Simulation summary

At the r2SCAN level, ZrSnS2 (R-3m) shows a V/N of 24.1 Å³/atom.
According to r2SCAN, Sc2Pd (P-62m) has a reflectance dip wavelength of 400 nm and a R at the reflectance dip of 36 %.
At the r2SCAN level, CaMg₂CuAu₄ (R-3m, #166) shows a modulus of rigidity (G) of 20.4 GPa, a Young's modulus E of 55.5 GPa, a Poisson ratio of 0.36, a density ρ of 10.3 g cm⁻³, a bulk modulus under hydrostatic loading of 60.1 GPa and an elastic anisotropy index Aᵁ of 3.2.
According to HSE06, CaNi₂P₂ (P-3m1, #164) has a theoretical electronic band gap of 0.00 eV.
At the r2SCAN level, Y₈AuSe₄S₃ (R-3m, #166) shows an electronic density of states N(EF) with SO coupling of 0.50 per eV per atom.
At the r2SCAN level, HfVGe (I4/mmm, #139) shows an ωp of 3.24 eV, an rms Fermi velocity ⟨v_F²⟩^(1/2) of 4.52 ×10⁵ m/s, a bulk resistivity × electron mean free path of 22.3 ×10⁻¹⁶ Ω m², a minimum plasma frequency of 1.46 eV, a largest principal plasma frequency of 3.83 eV and a ρλ product along the best axis of 16.4 ×10⁻¹⁶ Ω m².
At the r2SCAN+rVV10 level, Sr₇SnP₆ (Ibam, #72) shows a B/G of 2.09, a vl of 4.44 km s⁻¹, a transverse speed of sound of 2.40 km s⁻¹, an average speed of sound of 2.68 km s⁻¹, a Debye temperature of 253 K and a lower limit of lattice thermal conductivity of 0.52 W/m·K.
At the r2SCAN level, Eu₂O₂(SO₄) (europium oxysulfate) (C2/c, #15) shows an O 2p electron count per atom (filled states) of 4.8 and a centre of gravity of the occupied O 2p states with respect to the Fermi energy of -3.32 eV.
According to r2SCAN, Ta₂Pd₆Pt (C2/m, #12) has a distance between nearest palladium atoms of 2.67 Å, a shortest Ta–Pd bond length of 2.70 Å and a shortest Ta–Pt bond length of 2.73 Å.
At the r2SCAN level, Ba₃Ag₂Al₄ (C2/m, #12) shows a C_abs/V of a small sphere in water (400–700 nm) of 19 μm²/μm³ and a C_abs/V of a small sphere in water (700–1350 nm) of 6.7 μm²/μm³.
According to r2SCAN+rVV10, SrNiBi₂ (P4/nmm, #129) has an ε1 at 633 nm of -5.9 and an absorptive part ε2 of the complex permittivity for 633 nm light of 7.5.
According to r2SCAN, Rh2AuZn8 (C2/m) has an intensity reflection coefficient at 450 nm of 50 %, an intensity reflection coefficient at 550 nm of 56 %, an intensity reflection coefficient at 633 nm of 60 % and an intensity reflection coefficient at 650 nm of 60 %.